Calculated properties

1. MnFeCo2Pt4 in Pmm2, no. 25: DFT (PBEsol) net magnetization 1.4 μB per atom